With MACE-MPA-0 (machine-learned potential), we obtain for Ge2HfO8Zr [No. 119] a shear modulus (Hill average) of 76.74 GPa, a Young's modulus (Hill average) of 203.4 GPa, an elastic constant C11 of 329.7 GPa, an elastic constant C12 of 75.81 GPa, an elastic constant C13 of 137.7 GPa and an elastic constant C33 of 415.1 GPa. With rev-vdW-DF2, we obtain for Ge2Sb4Se3Te5 [No. 8] a formation energy of -0.15 eV/atom. Calculations on a S atom occupying a N lattice site (S_N) (site 2 of 8) in GeN4Si2 [No. 6] (1 in 16) with PBEsol (remark: doubtful) yield a substitution energy of 3.30 eV. Calculations on CoFePd2(110) surface [No. 47] (8.8 Å film) with PW91 yield a density of states within about 0.2 eV of the Fermi level of 0.958 states/eV per atom, a spin polarisation near the Fermi level of -73.30 % and a largest spin moment on one atom of 3.212 μB. Experiment gives EuO (Fm-3m) a saturation moment per atom of 3.45 μB. With HSEsol, we obtain for rock-salt europium monoxide a net magnetic moment of 3.50 μB/atom. With HSE06@PBE, we obtain for a sheet of In2SeS [P63mc] (2 layers) (remark: doubtful) an electron affinity of 4.27 eV. With PBE, we obtain for a film, in (100) orientation, of PdPtS2 (about 9 Å thick ({101} on the underlying tetragonal axes), with Se for the outermost S) an ionization energy of 5.20 eV. With HSE06@PBE, we obtain for a 2D slab of As2SSe2 [No. 8] (1 layer) (remark: doubtful) an electron affinity of 4.00 eV.